DFT results

DFT-r2SCAN run on InGaZnO₄ in a low-density amorphous state at 4.75 g/cm³, O atom (bonded to 1 In and 3 Zn; to 1 In and 2 Zn without the defect; 3.93 Å from the defect) at an O vacancy (charge +2; the missing O was bonded to 1 In, 1 Ga and 2 Zn; nearest metals Zn at 2.0 Å, Ga at 2.1 Å, Zn at 2.1 Å, In at 2.9 Å and Zn at 3.1 Å) (remark: not checked against measurements; a learned potential made the glass; without the cell's charged background, about 0.2 eV higher per unit of positive charge; with the core hole its sign may differ) finished: initial-state oxygen 1s core-electron binding energy minus its mean value in the film without defects = -0.45 eV, initial-state oxygen 1s core-electron binding energy minus that of the same atom without the defect = 0.31 eV